FeCoPtNi (Pmmm) by MS2 (remark: doubtful: it includes the strain energy of another functional's geometry) => enthalpy of formation -0.24 eV/atom